First-principles data

compound, symmetry, functional, result
B2Ir3Sc, #191, DFT (r2SCAN), volume 12.8 A^3/atom
MgCdSe2, R3m, hybrid DFT (HSE06), calculated bandgap energy 2.30 eV